Calculated properties

Compound & Symmetry & System & Functional & Remark & Work function [eV] & expt. \\
\hline
bcc Au & - & (111) facet, 5.6 Å slab & PBE & - & 5.22 & Au (fcc, Fm-3m): work function 5.31 eV ((111) face) \\
VB & - & film with its surfaces parallel to the (110) planes, t ≈ 8 Å, outermost V atoms replaced with Nb & PBE & - & 4.05 & - \\
B20 RuGe & - & (001) facet, 9.8 Å slab & PBE & - & 4.56 & - \\
trigonal NbMo$_2$CN$_2$ & #156 & (11$\bar{2}$0) facet, 8.8 Å slab & r2SCAN & - & 4.34 & - \\
orthorhombic PtSi & - & (010) facet, 5.4 Å slab & PBE & - & 4.88 & PtSi (Pnma): work function 5.4 eV (approximate mid-value of reported values) \\
tetragonal InBi & #129 & (100) facet, 5.0 Å slab & PW91 & - & 4.05 & - \\
orthorhombic AuGa & #62 & (010) facet, 5.6 Å slab & PBEsol & - & 4.40 & - \\
monoclinic InGaSb$_2$ & #8 & (010) facet, 14.1 Å slab & PBEsol & - & 4.29 & - \\
IrCoAl$_2$ & - & film with its surfaces parallel to the (110) planes, t ≈ 8 Å, outermost Al atoms replaced with Ti & r2SCAN & - & 4.72 & - \\
MoGe$_2$ & - & film with its surfaces parallel to the (001) planes, t ≈ 8 Å, outermost Ge atoms replaced with Al & r2SCAN & - & 3.37 & - \\
monoclinic ZrTiSe$_4$ & #10 & two-dimensional (2D) nanosheet, 2 layers thick & LDA & doubtful & 5.60 & - \\
fcc La & - & (311) facet, 10.8 Å slab & PBEsol & - & 3.00 & La (phase not stated): work function 3.3 eV (thermionic) \\